DFT results

compound, space group, system, method, result
As1 Li6 O8 P1, #6, -, PBE+D3(BJ), hole mass (harmonic mean over directions) 3.681 m_e
(100) Fe1 Mn1 Ni2 surface, #119, 7.1 Å thick film, PBE, magnetic moment 1.94 μB/atom
Al2 Ga2 Lu3 O12 Sc1, #146, -, SevenNet-0 (machine-learned potential), volume 10.9 Å³/atom
B1 In1 N2, #8, -, LDA, volume 11.1 Å³/atom